DFT results

Within HSE06, interstitial H in a-InGaZnO₄ cooled at a rate of 270 K ps⁻¹ (168-atom sample no. 2, Fermi level at the conduction band minimum, against ½H2) (remark: a learned potential made the glass; not checked against measurements; includes a lasting rearrangement of the glass) is found to have a formation energy of a hydroxyl with two nearby trapped electrons at the most stable site in charge state -1 of -0.22 eV.